Compound; Space group; System; Theory; Substitution energy [eV]
TaMo₃S₄Se₄; -; P atom occupying a S lattice site (site 2 of 4) in a sheet, 1 out of 12; DFT (r2SCAN); 1.83
Y8CP3S4; R-3m; La substituting for Y (next to 1 C, 2 P and 3 S), 1 in 16; DFT-PBEsol; 0.35